Simulation summary

Task: estimate the LC-ωPBE-D3(BJ)/SMD//B3LYP-D4 result for Ge–O bond cleavage in Ge(OH)-OGeOH (a cluster model of GeO) by HF together with H3O⁺ in aqueous solution (3 further explicit waters, etchant at 1 mol/L, its parts already together, associative path) (remark: this method missed its lab check).
Answer: Gibbs energy of the first intermediate relative to the separated reactants (adduct, 25 °C) -23.0 kJ/mol, Gibbs energy of the second transition state relative to the separated reactants (Ge-F forms, Ge-O breaks and H transfer, 25 °C) 3.2 kJ/mol, Gibbs energy of the second intermediate relative to the separated reactants (adduct, 25 °C) -29.7 kJ/mol, Gibbs energy of the third intermediate relative to the separated reactants (adduct, 25 °C) -47.0 kJ/mol, Gibbs energy of the fourth transition state relative to the separated reactants (Ge-O forms and Ge-O breaks, 25 °C) -27.8 kJ/mol and Gibbs energy of the product complex relative to the separated reactants (25 °C) -43.1 kJ/mol

Q: What does ωB97M-V/SMD//B3LYP-D4 give for the aqueous cleavage of the Si-H bond of SiH2(CH3)-H (a cluster model of hydrogen-rich SiC or SiCO) by HF (3 further explicit waters, etchant at 1 mol/L, direct path with no adduct) (remark: this method missed its lab check)?
A: The Gibbs energy barrier at 25 °C (largest rise from the reactants or any minimum reached first) is 97.6 kJ/mol, the log10 of the Eyring rate per bond in s⁻¹ (25 °C, 1 mol/L of etchant) is -4.3 and the log10 of the second-order Eyring rate constant per bond in L mol⁻¹ s⁻¹ (25 °C, dilute limit) is -4.3.

Task: estimate the HSE06 on r²SCAN+rVV10 geometries result for WS2 (tungsten sulfide) in P6_3/mmc (2H polytype, in shear on (10-10) along [-12-10], other stresses relaxed) (remark: the same calculation in r2SCAN+rVV10 missed its lab check; in r2SCAN+rVV10 an instability sets in before the peak).
Answer: ideal shear strength (estimated at r2SCAN+rVV10's peak strain) 14.0 GPa

Q: What does TASK give for vacant O site near the boundary between non-crystalline SiO2 and non-crystalline InGaZnO4 (model 2) (1.2 Å into the amorphous InGaZnO4 from interface 1) (remark: one site in one model; one charge is only metastable; the defect moves or rebonds away from this site; an unsure charge correction; a lower structure may be missing; the same calculation in HSE06 missed its lab check)?
A: The transition level above valence band of amorphous InGaZnO4 (+2/+1) is 5.16 eV and the transition level above valence band of amorphous InGaZnO4 (+2/0) is 3.20 eV.

Q: What does LAK on r²SCAN geometries give for a Zn atom (bonded to 3 O; to 4 O without the defect; 3.73 Å from the defect) at interstitial H (charge -1; as a hydroxyl; nearest metals In at 2.4 Å, In at 2.7 Å, In at 2.7 Å, In at 2.8 Å and Zn at 2.8 Å) in a-InZnO (In:Zn = 2:1) (remark: such values missed their lab check; a learned potential made the glass; the structure isn't a minimum in HSE06; it may ionize in a larger cell; metals trap two of the electrons, and in HSE06 such forms are almost never as stable as charge +1)?
A: The quadrupole coupling C_Q of ⁶⁷Zn is 13.4 MHz.

Q: What does r2SCAN meta-GGA give for a Ga atom (bonded to 5 O; 3.85 Å from the defect) at an O vacancy with one H 3.0 Å away (charge -1; as H on metal; the missing O was bonded to 2 Ga and 2 Zn; the metals nearest to the vacant site are Ga at 1.1 Å, Ga at 1.7 Å, Zn at 2.5 Å, Ga at 3.2 Å and Zn at 3.4 Å) in a-GaZnO (Ga:Zn = 2:1) (remark: such values missed their lab check; a learned potential made the glass; metals trap two of the electrons; includes a lasting rearrangement of the glass; the sign means little, as η is near 1)?
A: The quadrupole coupling C_Q of ⁷¹Ga is -6.1 MHz and the field-gradient asymmetry η is 0.99.

Q: What does r²SCAN+rVV10 give for a regular Al-O bond near the interface of Al2O3 on As-terminated In0.5Ga0.5As(001) (1.0 Å into the amorphous Al2O3 from interface 1, the upper As-terminated (001) face of In0.5Ga0.5As against Al2O3, total charge 0, reaction: Al-O + HCl → Al-Cl + H-O) (remark: one path at one site in one model; the bonds that change differ from those named; an end point may not be fully relaxed; the path dips below its start; not checked against measurements)?
A: The energy of the initial state relative to the neutral site alone and HCl in the gas is 0.44 eV.

Task: estimate the HSE06 on r²SCAN+rVV10 geometries result for La_Hf–V_O complex at the 180° (110) domain wall in orthorhombic Pca2_1 Hf0.5Zr0.5O2 (with the tetragonal pattern reversed and the polar layers in register, cations ordered in planes that alternate along c, charge +1, defect at (0, 0, 0) and (0.25, -0.25, -0.25) of the non-polar parent's cell, 3-fold O site, one defect per 74 Å² of wall) (remark: not checked against measurements; the defect changes its form as the wall passes; uncorrected for its images' field, which can attract the wall).
Answer: size of its energy difference between the two domains 0.245 eV

Q: What does LAK on r²SCAN geometries give for MgZnO2 (Pmc21) with Al on 12.5% of the Mg sites (2.6×10²¹ cm⁻³) (ordered alloy, periodic array of neutral dopants, at the undoped r2SCAN lattice, no spin-orbit coupling) (remark: the same calculation in HSE06 missed its lab check)?
A: The rise of the absorption edge (undoped host with as many electrons in rigid bands) is 1.577 eV, the optical effective mass (undoped host with as many electrons in rigid bands) is 0.596 m_e and the unscreened plasma energy (undoped host with as many electrons in rigid bands) is 2.47 eV.

Task: estimate the RPBE ΔSCF on r²SCAN+rVV10 geometries result for a surface Pt atom (bonded to 9 Pt, and to C of the adsorbate; 0.2 Å above the adsorbate-free surface's top heavy atom; Pt-Pt 2.73 to 2.96 Å, Pt-adsorbate C 2.05 Å; one of 4 alike) beside reacted Mo(CO)6 (split into C5MoO5 (on Pt) and CO (on Pt)) on bare Pt(111) slab (coverage 0.94 per nm²) (remark: its lab check passed, but had no case like this; other products may be lower).
Answer: core-level Pt 4f7/2 binding energy (from the Fermi level, calibrated to one measured line) 71.21 eV and core-level Pt 4f7/2 binding-energy shift (relative to the substrate's own line) 0.15 eV

Q: What does r²SCAN + one-dimensional multiphonon theory with HSE06 coupling give for the point defect Cd_Sn in tetragonal rutile SnO2 (net spin 2 μB at charge 0 and 1 μB at charge -1) (remark: the carrier changes its orbital on the way; from an extrapolated curve; other routes probably dominate; such values missed their lab check badly, and real capture can be far faster)?
A: The direct multiphonon capture cross-section at 300 K (electron capture at charge 0) is 3e-19 cm².

Q: What does HSE06 hybrid DFT give for a Mg_Al-Zn_Al pair in alpha-Al2O3 in R-3c (charge 0, spin 1, about C1 symmetry)?
A: The net spin on all the Al atoms is -0.03 electrons, the net spin on all the Mg atoms is 0.00 electrons, the net spin on all the O atoms is 1.89 electrons and the net spin on all the Zn atoms is 0.14 electrons.